Computed values

| Formula | Symmetry | Theory | Mean distance between the barium site and the 3 closest atoms [Å] |
|---|---|---|---|
| Ba2ZnO2Br2 | C2/m | r2SCAN meta-GGA | 2.606 |